First-principles data

fourth transition state in the aqueous oxidation of the In-N bond of InCl2(H2O)-NH2 (a cluster model of InN) by Br2, 3 further explicit waters, etchant at 1 mol/L, multistep oxidation; at this point: In-N breaks
functional: B3LYP-D4/C-PCM
length of the In–N bond to the leaving group: 3.091 Å
absolute value of the imaginary frequency: 78 cm⁻¹

the second transition state in the aqueous cleavage of the In-N bond of In(NH2)2(NH3)-NHIn(NH2)2(NH3) (a cluster model of InN) by HCl, 3 further explicit waters, etchant at 1 mol/L, its parts already together, a path on which the metal first binds the new group; at this point: In-N breaks
functional: B3LYP-D4/C-PCM
length of the In–N bond to the leaving group: 3.112 Å
absolute value of the imaginary frequency: 99 cm⁻¹